Within r2SCAN-D4//ωB97X-D3(BJ), gaseous Cr(C6H6)(CO)3 (name: (benzene)tricarbonylchromium) (remark: not checked against measurements; the double hybrid and the other functionals disagree; the ion is at best metastable) is found to have an E(neutral) − E(anion) at the anion's equilibrium geometry of 1.14 eV.
gaseous CuCl(NMe3) (name: chloro(trimethylamine)copper) was studied in PBE0-D3(BJ)//ωB97X-D3(BJ) (remark: not checked against measurements; the ion is at best metastable), where its VDE of the anion (dissociated into weakly bound fragments) equals 1.66 eV.
gaseous MnCp(CO)2(CNMe) (name: dicarbonyl(cyclopentadienyl)(methyl isocyanide)manganese) was studied in PBE0-D3(BJ)//ωB97X-D3(BJ) (remark: not checked against measurements; the ion is at best metastable), where its E(neutral) − E(anion) at the anion's equilibrium geometry equals 1.09 eV.
gaseous CoCp(CO)(NCMe) (name: (acetonitrile)(carbonyl)(cyclopentadienyl)cobalt) was studied in PBE0-D3(BJ)//ωB97X-D3(BJ) (remark: not checked against measurements), where its VDE of the anion (dissociated into weakly bound fragments) equals 1.72 eV.